Calculated properties

Q: What does ωB97M(2)//PBE0-D3(BJ) give for the gas-phase reaction Mo(EtCp)2H2 + NH3 → Mo(EtCp)H2(NH2) + EtCpH (remark: not checked against measurements; the saddle lies below the separated products; the barrier from the reactants' complex may be much higher)?
A: The apparent enthalpy barrier of the single step at 298 K, relative to infinitely separated reactants is 211.8 kJ/mol.

Task: estimate the rev-vdW-DF2 result for MoO2Cl2 adsorbed on Mo(321) (remark: this method missed its lab check; some starts fell apart, so it may be short-lived).
Answer: adsorption energy E_ads (negative = bound) -6.17 eV and formation energy referenced to solid Mo and gas-phase HCl, H2O and H2 -6.67 eV

Task: estimate the ωB97M-V//ωB97X-D3(BJ) result for the gas-phase dissociation IrCp(C4H6)⁻ (rearranged) → Ir(C4H6) + Cp⁻ (ligand: butadiene) (remark: not checked against measurements; the ion is at best metastable).
Answer: fragmentation energy at 0 K 3.07 eV

Q: What does r2SCAN on HSE06 geometries give for interstitial N in alpha-Al2O3 (space group R-3c) (charge +1, spin 1, about C1 symmetry, nucleus: N with 1 O at 1.26 Å and 2 Al at 1.90 to 2.15 Å, part of the defect and with the most spin) (remark: a lower, rearranged state exists; the ground state is unsure; in a test radical the isotropic part was over 25% off the all-electron value)?
A: The isotropic part of the nitrogen-14 hyperfine tensor is 34.0 MHz and the dipolar hyperfine coupling T of ¹⁴N (A∥ = A_iso + 2T) is -17.6 MHz.

Task: estimate the HSE06 hybrid DFT result for a Ge atom occupying a Si lattice site paired with a H interstitial in low quartz (silicon dioxide) (charge 0, spin 1/2, about C1 symmetry, nucleus: O with 2 Si at 1.61 to 1.62 Å, 3.25 Å from the atom with the most spin) (remark: this charge is never the stable one).
Answer: ¹⁷O isotropic hyperfine coupling constant -6.90 MHz, uniaxial hyperfine constant b of the oxygen-17 nucleus (A∥ = a + 2b) -1.37 MHz, electric quadrupole interaction constant eQV_zz/h of O-17 -5.39 MHz, EFG asymmetry parameter η 0.22, spin density integrated over the atom's Voronoi cell 0.016 electrons and s contribution to the site's PAW-sphere spin magnetisation 0.001 electrons

Task: estimate the optB88-vdW//r2SCAN+rVV10 result for the reaction [C5H13O2Si]* + Ru(tmm)(CO)3 → [C5H13O2Si]Ru(tmm)(CO)2* + CO (Ru(tmm)(CO)3 = tricarbonyl(trimethylenemethane)ruthenium) at a full inhibitor layer of trimethoxy(propyl)silane (bound by Si(nPr)(OMe)3 → SiC5H13O2* + CH2O* + ½ H2; 2.0 per nm²) on bare W(110) surface (slab cell with a surface area of 1.48 nm²) (remark: not checked against measurements).
Answer: reaction energy from the separated reactants to the adsorbed products 0.76 eV

Task: estimate the PBEsol + non-self-consistent spin-orbit coupling on rescaled r2SCAN geometries result for a freestanding 1.56-nm-diameter nanowire oriented along the [111] direction of AlIr (space group Pm-3m, no. 221) (74 atoms per unit cell, composition Al37Ir37).
Answer: electronic density of states at the Fermi energy, N(EF) 0.513 states/(eV atom)

Q: What does PBE0-D3(BJ)//ωB97X-D3(BJ) give for the process CF2I2(g) + e⁻ → CF2I(g) + I⁺(g) + 2e⁻?
A: The minimum energy thermochemically required for the reaction at 0 K is 12.31 eV.

Task: estimate the ωB97M-V//ωB97X-D3(BJ) result for gaseous MoCl(OH)⁺ (cation of: chloro(hydroxo)molybdenum).
Answer: 2S+1 (ground state) 4

Task: estimate the r2SCAN+rVV10//rev-vdW-DF2 result for Al(CH3)2Cp adsorbed on Al-terminated γ-TiAl(110) (remark: the same calculation in rev-vdW-DF2 missed its lab check on binding energies; some starts fell apart, so it may be short-lived; the slab's lower magnetic state isn't used).
Answer: adsorption Gibbs free energy ΔG_ads(T, p) at T = 200 °C and p = 10 Pa, harmonic approximation 0.19 eV, adsorption Gibbs free energy ΔG_ads(T, p) at T = 300 °C and p = 10 Pa, harmonic approximation 0.50 eV and adsorption Gibbs free energy ΔG_ads(T, p) at T = 400 °C and p = 10 Pa, harmonic approximation 0.79 eV

Q: What does harmonic transition-state theory on optB88-vdW//rev-vdW-DF2 give for dissociation of adsorbed C2H4 into 2 adsorbed CH2 on the Si-terminated CoSi2(111) surface (remark: the same calculation in rev-vdW-DF2 missed its lab check on barriers; the barrier may be too low, as DFT didn't follow the whole path)?
A: The decadic logarithm of the forward rate coefficient in s⁻¹ at 200 °C is 6.5, the decadic logarithm of the forward rate coefficient in s⁻¹ at 300 °C is 7.6, the decadic logarithm of the forward rate coefficient in s⁻¹ at 400 °C is 8.4, the log10 of the backward rate constant in site⁻¹ s⁻¹ at 300 °C and unit coverages is 6.1 and the base-10 logarithm of the reactive sticking coefficient at 300 °C is -4.3.

Q: What does ωB97M-V//ωB97X-D3(BJ) give for the gas-phase protolysis Pt(CH3)2(cod) + CH3OH → Pt(CH3O)(CH3)(cod) + CH4 (cod: 1,5-cyclooctadiene) (remark: this method missed its lab check on activation energies)?
A: The ΔH‡(298 K) relative to separated reactants on the singlet surface is 123.5 kJ/mol.